Zn3GaO4 (space group I-42m) / r2SCAN meta-GGA / K_0: 142 GPa
Sr7Y6SF30 (space group R-3) / r2SCAN meta-GGA / elastic stiffness constant C11: 166 GPa / elastic stiffness constant C12: 66.3 GPa / elastic stiffness constant C13: 55.3 GPa / elastic stiffness constant C33: 161 GPa / elastic stiffness constant C44: 41.8 GPa / elastic stiffness constant C14: -5.0 GPa
Co9Te16 (space group P2/m) / r2SCAN meta-GGA / formation energy from the elements: -0.14 eV atom⁻¹
HfRhBi (space group F-43m) / r2SCAN meta-GGA / bandgap pressure coefficient α_P: 56.8 meV/GPa / calculated derivative of the band gap with respect to ln V: -7.88 eV / calculated volume deformation potential of the minimum direct band gap: -7.88 eV / K: 139 GPa
BaAlUO5 (space group C2/c) / r²SCAN+U / formation energy from the elements: -3.44 eV atom⁻¹
Mg3Rh4Sb (space group R-3m) / r2SCAN meta-GGA / total DOS at the Fermi energy calculated with SOC: 0.22 per eV per atom
Pa2U2Se7 (space group Imm2) / r2SCAN meta-GGA / maximum integrated spin magnetization within an atomic sphere: 2.55 Bohr magnetons
C18H16B2F8N4 (space group P-1) / r²SCAN+rVV10 / effective mass of electrons: 6.20 m₀